V2AlB2 (P-6m2) by PBE => net spin moment 0.00 μB per atom
InMg2 (Pnma, orthorhombic) by r²SCAN => net spin moment 0.00 μB per atom